First-principles data

According to rev-vdW-DF2//r2SCAN+rVV10, the removal of one surface atom as NH3(g) on GaN(0001) with 75% of the surface Ga atoms terminated by NH2 and 25% by NH3, after adsorption of 5.7 HF/nm² (A = 1.05 nm² per surface cell) (remark: not checked against measurements; an upper bound; the polar slab has an unscreened field) has a minimum removal energy over the sites sampled, any ligands coming from the surface of 0.37 eV. According to r²SCAN, diffusion of the interstitial H along the coincidence interface of RuAl(110) with Si-terminated 3C-SiC(111) (13:20 supercell match, relative rotation 16.1°, with the strain (0.8% and -1.3%) applied to SiC) (remark: this method missed its lab check; an idealized interface) has an energy barrier to migration along [001] of 0.95 eV, an energy barrier to migration along [1-10] of 0.95 eV, a lowest-direction migration energy relative to bulk of 0.76 eV and a migration barrier in the easiest direction minus the bulk's, plus the segregation energy of 0.05 eV. At the DFT-LDA level, a bilayer of WSiGeN4 (N-Ge-N-W-N-Si-N from the bottom) on MoSi2N4 in AbBcBbA CaAbAaC stacking (stacking sequence read from the bottom up, capital letters denote anions, lattice-matched by strain) (remark: not checked against measurements) shows an E − E(AbBcBbA BcCaCcB) of 5.44 meV per unit cell, an interlayer distance between facing atomic planes of 2.951 angstrom, a potential step (top vacuum minus bottom vacuum) of 449.0 mV, a rigid-layer shear mode frequency of 14.6 cm^-1 and an out-of-plane rigid-layer mode frequency of 25.4 cm^-1. At the r²SCAN level, N on O's site next to P on Si's site in ZrSiO4 (I41/amd) (charge +1, Cs symmetry, atom: the defect's P, with 3 O and 1 N as neighbours) shows an Einstein frequency along the stiffest axis (all other atoms fixed) of 779 cm^-1, an Einstein-oscillator wavenumber ν̃_E for one atom vibrating along its second-stiffest axis in an otherwise rigid lattice of 693 cm^-1 and an Einstein-oscillator wavenumber ν̃_E for one atom vibrating along its axis of smallest force constant in an otherwise rigid lattice of 660 cm^-1. At the LAK on r2SCAN geometries level, an O atom (bonded to 3 Ga; to 1 In and 2 Ga without the defect; 3.33 Å from the defect) at an O vacancy (charge +2; the missing O was bonded to 1 In and 2 Ga; nearest metals Ga at 2.1 Å, Ga at 2.3 Å, In at 2.4 Å, Ga at 3.1 Å and Ga at 3.2 Å) in amorphous indium gallium oxide with an atomic In:Ga ratio of 1:5 (remark: such values missed their lab check; a learned potential made the glass; includes a lasting rearrangement of the glass) shows a C_Q(¹⁷O) of 3.80 MHz. At the r²SCAN level, a Ge DB backed by three Ge atoms near the Ge(001)/Al2O3 interface (0.7 Å into the Ge from interface 1, the upper (001) face of Ge against Al2O3, total charge 0, reaction: Ge-H → bare Ge + H on a nearby anion) (remark: one path at one site in one model; not checked against measurements) shows an E_TS − E_IS of 0.05 eV, a reverse activation energy of 1.23 eV and a reaction energy ΔE_r (E_FS − E_IS) of -1.18 eV. At the transition-state theory on HSE06-D3(BJ)//r2SCAN+rVV10 level, the reaction SiCl3* + H* → SiCl2* + HCl(g) (elimination from an adsorbed fragment; the group's Cl leaves with the other site's H, and its Si atom bonds to that site) at neighbouring atoms of two dimers in one row (Ge-SiCl3 and Ge-H) on H-terminated Ge(001)-(2×1) except at the reaction site (lateral cell area of 2.56 nm²) (remark: not checked against measurements) shows a common logarithm of the reaction rate constant over the barrier (s⁻¹) at T = 300 °C of -11.2, a common logarithm of the reaction rate constant over the barrier (s⁻¹) at T = 400 °C of -7.4 and a common logarithm of the reaction rate constant over the barrier (s⁻¹) at T = 500 °C of -4.7. According to PBEsol on HSE06 geometries, a Ti–C defect pair (Ti_{Al}–C_{N}) in w-aluminum nitride (charge +1, spin 1/2, about C3v symmetry, nucleus: Al with 4 N at 1.89 to 1.90 Å, 2.97 Å from the atom with the most spin) (remark: the isotropic part lacks core polarization) has a ²⁷Al isotropic hyperfine coupling constant of 11.3 MHz and a ²⁷Al dipolar hyperfine coupling b (A_∥ = a_iso + 2b) of 0.48 MHz. At the r2SCAN+rVV10 level, a shorted capacitor of polar (Pca21) Hf0.5Zr0.5O2 (001) between Si-ended CoSi2(001) electrodes (8 cation planes thick, ordered alloy, fluorite-type CoSi2 strained to fit the film, abrupt single-domain model, polarization counted from cubic fluorite, with 1/2 O removed for each outermost cation at its top interface, polarized away from the top interface, at the interface that the polarization points toward) (remark: not checked against measurements; the electrode is strained by up to 5.1%) shows an interface distance d from the film's terminal cations to the electrode's first atomic layer of 2.32 angstrom, an electrode rumpling (first atomic layer) of 0.07 angstrom, a Bader charge summed over the near half of the electrode, per interface area of 1.65 e/nm², an average Bader charge per O atom in the film's outermost O layer of -1.49 e and a maximum O–cation rumpling at the film's termination (positive for O outward) of 0.63 angstrom. According to GGA-PBEsol, perovskite BaTiO3 with 1 Nd for Ba and 1 Al for Ti in 8 formula units (one quasi-random cell, stress-free, space group R3m, pseudocubic axes a ≤ b ≤ c) (remark: not checked against measurements; includes local shifts around the defects) has a mean Ti polar displacement ⟨u_a⟩ of 0.063 angstrom, a polar displacement parallel to b averaged over titanium sites of 0.063 angstrom and a mean polar displacement Δ_Ti along c of 0.063 angstrom. According to r²SCAN, an added Ir atom in a-Na2Si2O5 (net charge +2, mean of the cells) (remark: a learned potential made the glass) has a Bader net charge q_B of Ir at the initial site of the migration path of 0.94 e, a net spin moment at the start of migration of 1 μB, a distance from Ir to its nearest atom at the start of migration of 1.98 angstrom and a strain energy of the glass in the initial state of migration of 4.34 eV. At the LAK on r2SCAN+rVV10 geometries level, Mo-substituted 2H-WS2 (P63/mmc, 4.17% of W replaced, N_Mo = 7.7×10²⁰ cm⁻³) (ordered uncharged dopants in a bulk layered crystal, r2SCAN+rVV10-optimized lattice of the undoped material, spin-orbit effects ignored) (remark: not checked against measurements) shows a shift of the valence band maximum on doping, referenced to the host atomic cores of -0.009 eV, a retained spectral weight at the valence band maximum (VBM) of 100 %, a Mo share of the VB edge of 4.2 %, an E_C(doped) − E_C(undoped) with the host cores aligned of -0.015 eV, a spectral weight P_Km(k) of the conduction band edge state of 97 % and a Mo-projected weight of the conduction-band edge of 8.7 %. According to r2SCAN with HSE06 band edges, Ir replacing Ga (Ir_{Ga}) in CuAu-ordered Ga0.5Al0.5As (alloy with ordered site occupancies, growth conditions best suited to forming the defect, μ_Ir − μ_Ir(elemental) = -1.11 eV, μ_Ga − μ_Ga(elemental) = -0.62 eV) (remark: not checked against measurements) has a formation energy at the VBM for charge state +2 of 2.14 eV, a formation energy at the VBM for charge state +1 of 2.42 eV, a formation energy at the VBM for charge state 0 of 3.10 eV, a formation energy at the VBM for charge state -1 of 4.18 eV, a formation energy at the VBM for charge state -2 of 6.05 eV and a formation energy at the VBM for charge state -3 of 8.43 eV. At the HSE06//r2SCAN+rVV10 level, the reaction HBr(g) → HBr(surface, split or whole) on (111)-oriented bixbyite-phase Y2O3 with HBr adsorbed on its previously bare surface at an areal density of 4.6 nm⁻² (A = 1.94 nm² per surface cell) (remark: not checked against measurements; a rebuilt layer, which a real surface needn't reach) shows a mean energy of reaction for building up this coverage from zero of -2.33 eV and an incremental reaction energy, averaged from 3.1 per nm² up to this coverage of -1.73 eV. According to HSE06 on r2SCAN+rVV10 geometries, a free-standing (100) film of 6 cation layers cut from antipolar orthorhombic (Pbca) ZrO2 (indexed on a 10.1 × 5.3 × 5.1 Å cell, at -3% biaxial strain, bare) (remark: not checked against measurements; it may have no barrier to the lower form; only metastable) has a specific surface energy (mean of both faces, relative to the equally strained crystal) of 1.76 J/m2, a relative energy (unstrained monoclinic P21/c bulk taken as zero) of 590.1 meV per cation and an abs(E_vac(top face) − E_vac(bottom face)) of 0.04 eV. At the r²SCAN level, a Ga atom (bonded to 5 O; 3.56 Å from the defect) at interstitial H (charge +1; as a hydroxyl; nearest metals Ga at 2.3 Å, Ga at 2.4 Å, In at 2.8 Å, Ga at 3.0 Å and Ga at 3.0 Å) in amorphous indium gallium oxide with an atomic In:Ga ratio of 1:2 (remark: not checked against measurements; a learned potential made the glass; without the cell's charged background, about 0.2 eV higher per unit of positive charge; with the core hole its sign may differ) shows an initial-state Ga 1s core-level binding energy shift relative to the Ga average in the defect-free film of 0.26 eV and a Ga 1s BE shift (initial state only, same atom, defective minus pristine) of 0.07 eV.